optB88-vdW on rev-vdW-DF2 geometries predicts that an ordered monolayer of the carboxylic acid C13H23F3O2 (R-COOH → RCOO* + ½ H2, R = 12,12,12-trifluorododecyl) on bare Ir(111) (3.93 molecules per nm², 1 per cell) (remark: this kind of calculation missed its lab check; such changes were mostly too negative; noisy by about 0.05 eV) has a change in work function on coating of -0.75 eV. BEEF-vdW on rev-vdW-DF2 geometries predicts that an ordered monolayer of the alkyne C6H10 (R-C≡CH → RCC* + ½ H2, R = butyl) on bare Ta(110) (4.35 molecules per nm², 1 per cell) (remark: this kind of calculation missed its lab check; such changes were mostly too negative) has a change in work function on coating of -0.90 eV. optB88-vdW on rev-vdW-DF2 geometries predicts that an ordered monolayer of the amine C10H6F17N (R-NH2 → RNH2*, R = 1H,1H,2H,2H-perfluorodecyl) on pristine NiAl(110) (3.46 molecules/nm², 2 per cell) (remark: this kind of calculation missed its lab check; such changes were mostly too negative; noisy by about 0.05 eV) has a change in work function on coating of -1.46 eV. BEEF-vdW on rev-vdW-DF2 geometries gives an ordered monolayer of the phosphonic acid C4H11O3P (R-PO(OH)2 → RPO3H* + ½ H2, R = butyl) on bare TiC(100) (3.06 molecules per nm², 2 per cell) (remark: this kind of calculation missed its lab check; such changes were mostly too negative) a change in work function on coating of -0.02 eV.